First-principles data

With r2SCAN, we obtain for a tetragonal Y3AuZn2(110) slab (space group P4/mmm) (film 7.5 angstroms in thickness) a mean distance to the nearest neighbour of 3.019 Å, a distance between the film's outermost nuclei of 5.065 Å and a shortest distance between two atoms of 2.949 Å. With HSE06, we obtain for a tetragonal In2AlN3(100) slab (space group I-4m2) (film 8.4 angstroms in thickness) a mean distance to the nearest neighbour of 1.988 Å, a distance between the film's outermost nuclei of 6.988 Å and a shortest distance between two atoms of 1.833 Å. With HSE06, we obtain for a rhombohedral Cs4BeP2(10-10) slab (space group R-3m) (film 5.2 angstroms in thickness) a mean distance to the nearest neighbour of 2.786 Å, a distance between the film's outermost nuclei of 7.432 Å and a shortest distance between two atoms of 1.973 Å. Calculations on a tetragonal TaCo5Al4(110) slab (space group P4/mmm) (film 7.9 angstroms in thickness) with r2SCAN yield a mean distance to the nearest neighbour of 2.442 Å, a distance between the film's outermost nuclei of 6.542 Å and a shortest distance between two atoms of 2.387 Å. Calculations on a rhombohedral BaThSb2(10-10) slab (space group R-3m) (film 9.3 angstroms in thickness) with PBEsol yield a mean distance to the nearest neighbour of 3.159 Å, a distance between the film's outermost nuclei of 9.602 Å and a shortest distance between two atoms of 2.986 Å. With HSE06, we obtain for an orthorhombic YCuO3(100) slab (space group Pnma) (film 6.2 angstroms in thickness) a mean distance to the nearest neighbour of 1.891 Å, a distance between the film's outermost nuclei of 4.834 Å and a shortest distance between two atoms of 1.798 Å. With PBEsol, we obtain for the (101) surface of EuFe2Si2 (space group I4/mmm) (7.3 Å film) a mean distance to the nearest neighbour of 2.330 Å, a distance between the film's outermost nuclei of 6.440 Å and a shortest distance between two atoms of 2.210 Å. Calculations on a tetragonal LaRuCoB2(100) slab (space group I-4m2) (film 11.3 angstroms in thickness) with r2SCAN yield a mean distance to the nearest neighbour of 2.183 Å, a distance between the film's outermost nuclei of 9.649 Å and a shortest distance between two atoms of 1.924 Å. With HSE06, we obtain for the (001) surface of BaCaSn (space group Pnma) (19.1 Å film) a mean distance to the nearest neighbour of 3.329 Å, a distance between the film's outermost nuclei of 18.12 Å and a shortest distance between two atoms of 3.165 Å. With r2SCAN, we obtain for a tetragonal FeNi6(100) slab (space group I4/mmm) (film 4.9 angstroms in thickness) (remark: doubtful: the cells may differ in a second way, such as a distortion that only some of them made, so their differences needn't come from the stated change) a mean distance to the nearest neighbour of 2.389 Å, a distance between the film's outermost nuclei of 3.774 Å and a shortest distance between two atoms of 2.380 Å. Calculations on the (110) surface of ZrPtIn (space group F-43m) (9.0 Å film) with r2SCAN yield a mean distance to the nearest neighbour of 2.686 Å, a distance between the film's outermost nuclei of 6.891 Å and a shortest distance between two atoms of 2.642 Å. Calculations on the (001) surface of Au8Cu (space group I4/mmm) (5.9 Å film) with r2SCAN yield a mean distance to the nearest neighbour of 2.794 Å, a distance between the film's outermost nuclei of 3.961 Å and a shortest distance between two atoms of 2.664 Å. Calculations on the (100) surface of CaAl2Te4 (space group I422) (4.0 Å film) with HSE06 yield a mean distance to the nearest neighbour of 2.726 Å, a distance between the film's outermost nuclei of 2.657 Å and a shortest distance between two atoms of 2.627 Å. With r2SCAN, we obtain for a monoclinic Zr2Ta3Si4(010) slab (space group P2_1/c) (film 10.2 angstroms in thickness) a mean distance to the nearest neighbour of 2.569 Å, a distance between the film's outermost nuclei of 9.038 Å and a shortest distance between two atoms of 2.412 Å. With r2SCAN, we obtain for a tetragonal CaCuAs(110) slab (space group I4_1md) (film 5.8 angstroms in thickness) a mean distance to the nearest neighbour of 2.499 Å, a distance between the film's outermost nuclei of 4.532 Å and a shortest distance between two atoms of 2.263 Å. With rVV10, we obtain for a sheet of monoclinic ordered Cd0.5Hg0.5Te (space group P2_1/c) (3-layer-thick film) a mean distance to the nearest neighbour of 2.767 Å, a height between the outermost atoms of 17.29 Å and a mean spacing of the layers of 6.650 Å.